Formula; Method; Remark; n-type Schottky barrier [eV]; p-type Schottky barrier [eV]
α-MoB(001)/defect chalcopyrite ZnIn₂Te₄(100) interface; r2SCAN+rVV10 with HSE06 band edges; this method failed a lab check: a barrier's change between two metals on one substrate; 0.718; 0.728
orthorhombic W₂C(010)/orthorhombic BeSiN₂(010) interface; r2SCAN+rVV10 with HSE06 band edges; this method failed a lab check: a barrier's change between two metals on one substrate; 2.97; 3.53